Computed values

TmFe4Si2 (space group P42/mnm), (100) surface, 6.9 Å film
functional: PBEsol+DMFT
highest long-lived on-site d-electron moment in the paramagnetic (PM) phase: 1.629 μB
largest unscreened (instantaneous) d-shell local moment: 2.263 μB
mass enhancement factor: 2.704

cubic intermetallic Ti2WNi (space group Fm-3m)
functional: hybrid DFT (HSE06)
N(E) within ~0.4 eV of EF: 0.405 states/eV per atom

orthorhombic intermetallic Mg3GaSn4 (space group Pmmm), neutral antisite Sn on the Ga sublattice, 32 atoms/cell
functional: DFT-PBEsol
N(E) within ~0.4 eV of EF: 0.456 states/eV per atom

monoclinic LuCa4B3O10 (space group Cm), neutral O monovacancy (site 5 of 6), relative to the pure elements, supercell of 36 atoms
functional: PBEsol+D3(BJ)
remark: doubtful: it includes the strain energy of another functional's geometry
formation energy E_f: 6.55 eV

hexagonal intermetallic MgLaSn (space group P6_3/mmc), Ag-on-Mg substitution, 1 in every 12 substituted
functional: r²SCAN+SOC
N(E) within ~0.4 eV of EF: 0.505 states/eV per atom

cubic indium gallium selenide InGa3Se4 (space group Pm-3m)
functional: DFT-PBEsol
cell volume per atom: 21.3 A^3/atom

monoclinic Co2TeO3Cl2 (space group P2_1/m), nanosheet, 2-layer stack
functional: r²SCAN+rVV10
ionization potential (IP): 6.76 eV

intermetallic BaCaSn, (001)-oriented film, thickness of about 10 Å, with substitution of the outermost Ba by Mg
functional: MVS
calculated direct band gap: 0.879 eV

tetragonal intermetallic Co2ZnAl3 (101) surface (space group P4/mmm), film 8.2 angstroms in thickness
functional: hybrid DFT (HSE06)
calculated bandgap energy: 0.00 eV

orthorhombic intermetallic La3Mn4Sn4 (space group Immm)
functional: DFT-PBEsol
remark: not the ground state
cell volume per atom: 23.0 A^3/atom

In6GaAs3Sb4 (space group P1)
functional: HSE03
calculated HOMO-LUMO energy gap ΔEHL: 0.000 eV

orthorhombic intermetallic ScPdIn2 (001) surface (space group Cmcm), film 7.3 angstroms in thickness
functional: hybrid DFT (HSE06)
N(E) within ~0.2 eV of EF: 0.463 states/eV per atom